crystal, space group, expt., functional, result
K2CoCrS4, C2, -, DFT (r2SCAN), V/N 24.6 Å3/atom
LaPtP, P6_3/mmc, -, DFT (PBE), formation energy per atom -1.40 eV per atom
Rb2CdI4, P2_1/m, -, hybrid DFT (HSE06), calculated energy gap 3.78 eV
TiGe2O6, Pnnm, -, G0W0 with the Bethe-Salpeter equation (from r²SCAN), calculated optical band gap (G0W0-BSE) 3.19 eV; G0W0-BSE energy of the first direct exciton 3.19 eV; calculated exciton binding energy included in the optical gap 0.33 eV
MnFe3SbAs, P4mm, -, DFT (r2SCAN), formation energy per atom -0.02 eV per atom
C4HNBr3, P-1, -, r²SCAN+D4, ρ 2.82 g/cm³; E_compound − E_competing phases 470 meV atom⁻¹
NiPd2Bi2, P-6m2, -, DFT (r2SCAN), rigidity modulus 24 GPa; modulus of elasticity in tension 67 GPa
zinc blende chromium mononitride, -, "CrN (NaCl type, Fm-3m): cohesive energy 5.14 eV per atom; CrN (cubic, Fm-3m): density 6.14 g/cm³ (theoretical density)", DFT (r2SCAN), ρ 5.18 g/cm³; E_compound − E_competing phases 194 meV atom⁻¹; crystal binding energy relative to isolated atoms 4.81 eV per atom; DOS(EF) 0.31 per eV per atom
GaGe2As, Pmm2, -, hybrid DFT (HSE06), calculated minimum direct band gap 0.84 eV
La10Te9, P4/m, -, r²SCAN+rVV10, formation energy per atom -1.70 eV per atom
Ca2YCuS4, C2/m, -, DFT (r2SCAN), V/N 21.7 Å3/atom
Ca2Ni2B, C2/c, -, DFT (r2SCAN), bulk modulus B 59 GPa